First-principles data

With r²SCAN, we obtain for Hf8Zn (I4/mmm) a cell volume per atom of 21 Å³/atom.